DFT (LDA) gives a (100)-oriented surface of YZnRhGe$_{2}$ (yttrium zinc rhodium germanide) [I-4m2] (6.0 Å thick film) a surface energy γ of 1.65 J m⁻².
TM predicts that a (110)-oriented surface of Ag-Cu compound Ag$_{4}$Cu$_{3}$ [C2/m] (10.9 Å thick film) (remark: doubtful: it includes the strain energy of another functional's geometry) has a surface energy γ of 1.61 J m⁻².
vdW-DF3-opt2 gives a (10-10)-oriented surface of Mg-Y-Zn compound MgYZn [P-62m] (12.9 Å thick film) (remark: doubtful: it includes the strain energy of another functional's geometry) a surface energy γ of 1.33 J m⁻².
DFT-r2SCAN gives the (100) surface of NiMnCaP2 [I-4m2] (5.7 Å thick) (remark: doubtful) a surface energy γ of 1.26 J m⁻².
BEEF-vdW predicts that the (10-10) surface of Ca3ZnAl3Ge2 [P-62m] (12.1 Å film) (remark: doubtful: it includes the strain energy of another functional's geometry) has a surface energy γ of 0.89 J m⁻².
CHGNet 0.3.0 (machine-learned potential) predicts that the (001) surface of MoTiV2O8 [Immm] (9.8 Å thick) has a surface energy γ of 0.44 J m⁻².
HISS gives the (010) surface of Cu2GeS3 [Cmc21] (9.6 Å film) (remark: doubtful: it includes the strain energy of another functional's geometry) a surface energy γ of 0.35 J m⁻².
DFT-PBEsol predicts that a (100)-oriented surface of Mn-Fe-Ni compound MnFe$_{2}$Ni [I4/mmm] (5.2 Å thick film) (remark: doubtful) has a surface energy γ of 3.22 J m⁻².
DFT-HSE06 predicts that a (11-20)-oriented surface of Zr$_{2}$TiNbN$_{4}$ (zirconium titanium niobium nitride) [P-6m2] (7.6 Å thick film) (remark: doubtful: it includes the strain energy of another functional's geometry) has a surface energy γ of 2.47 J m⁻².
PET-OMat-S (machine-learned potential) predicts that a (0001)-oriented surface of Cu-In compound Cu$_{3}$In [P6$_{3}$/mmc] (6.4 Å thick film) has a surface energy γ of 1.02 J m⁻².
EAM (force field) gives a (100)-oriented surface of W-Al compound W$_{2}$Al$_{5}$ [P4/mbm] (4.6 Å thick film) a surface energy γ of 1.30 J m⁻².
DFT-PBEsol gives a (110)-oriented surface of Fe-Co-Pt-Ni compound Fe$_{4}$CoPt$_{2}$Ni [P4mm] (9.4 Å thick film) a surface energy γ of 2.55 J m⁻².
SevenNet-0 (machine-learned potential) gives a (100)-oriented surface of NpRu$_{2}$Si$_{2}$ (neptunium ruthenium silicide) [I4/mmm] (8.2 Å thick film) a surface energy γ of 1.49 J m⁻².
r2SCAN+rVV10 predicts that a (010)-oriented surface of HfMnO$_{4}$ (hafnium manganese oxide) [P2/c] (15.4 Å thick film) (remark: not the ground state; doubtful: it includes the strain energy of another functional's geometry) has a surface energy γ of 1.38 J m⁻².
PET-OMAD-S+D3(BJ) (machine-learned potential) gives a (010)-oriented surface of ordered In$_{0.5}$Al$_{0.5}$As$_{0.25}$Sb$_{0.75}$ [P1] (8.8 Å thick film) a surface energy γ of 0.74 J m⁻².
N12 gives a (100)-oriented surface of Hf-Mo-Al compound Hf$_{6}$MoAl [I4/mmm] (11.3 Å thick film) (remark: doubtful: it includes the strain energy of another functional's geometry) a surface energy γ of 2.00 J m⁻².